At the DFT-r2SCAN level, GaIr2CaP (P4/nmm, no. 129) shows an average Bader charge of Ca of 1.42 e, an average Bader charge of Ir of -0.89 e, an average Bader charge of Ga of 0.48 e and an average Bader charge of P of -0.13 e. According to r2SCAN+rVV10, GaPbIBr4 (C2/m, no. 12) has an average Bader charge of Pb of 1.12 e, an average Bader charge of Ga of 1.41 e, an average Bader charge of I of -0.41 e and an average Bader charge of Br of -0.53 e. According to DFT-r2SCAN, TcCrY2Si2C (Cm, no. 8) has an average Bader charge of Y of 1.71 e, an average Bader charge of Cr of 0.61 e, an average Bader charge of Tc of -0.40 e, an average Bader charge of Si of -0.99 e and an average Bader charge of C of -1.65 e. At the DFT-r2SCAN level, RuAcO4Cl (C2/m, no. 12) shows an average Bader charge of Ac of 2.39 e, an average Bader charge of Ru of 2.17 e, an average Bader charge of Cl of -0.76 e and an average Bader charge of O of -0.95 e. According to r2SCAN+rVV10, K3MgCl5 (I4/mcm) has an average Bader charge of K of 0.87 e, an average Bader charge of Mg of 1.71 e and an average Bader charge of Cl of -0.86 e. At the r2SCAN+rVV10 level, KCaAsO4·8H2O (Amm2) shows an average Bader charge of K of 0.88 e, an average Bader charge of Ca of 1.68 e, an average Bader charge of H of 0.62 e, an average Bader charge of As of 2.80 e and an average Bader charge of O of -1.28 e. According to DFT-r2SCAN, Ga3Cr2V3 (Imm2, no. 44) has an average Bader charge of V of 0.65 e, an average Bader charge of Cr of 0.08 e and an average Bader charge of Ga of -0.70 e. At the DFT-r2SCAN level, Ga2Ba3Ge2 (C2/m, no. 12) shows an average Bader charge of Ba of 1.18 e, an average Bader charge of Ga of -0.59 e and an average Bader charge of Ge of -1.18 e.